Computed values

CuTmO₃ in R3c, double counting: following, kelvin: 600 by PBEsol+DMFT at 600 K, paramagnetic (remark: 4f levels left out; 4f moments left out) → paramagnet's gap by DMFT 0.0 eV, mass enhancement by DMFT 1.4, electronic heat capacity coefficient γ by DMFT, per formula unit 4.7 mJ/(mol K²), paramagnet's largest lasting local moment along one axis by DMFT 0.1 μB, largest instantaneous local moment along one axis by DMFT 0.95 μB